First-principles data

Calculations on interstitial O near the a-La₂O₃/a-SiO₂ interface (at a depth of 4.4 Å in amorphous La₂O₃ from interface 1, first shell of 2 La + 1 Si for defect charge +2 and 2 La + 1 Si for -2) with DFT (r2SCAN) (remark: one site in one model; a metastable level in HSE06; includes a wider rearrangement of the stack; the defect moves or rebonds away from this site; the same calculation in HSE06 missed its lab check) yield a thermodynamic transition level ε(0/-1) relative to the valence band maximum of amorphous La₂O₃ of 1.62 eV.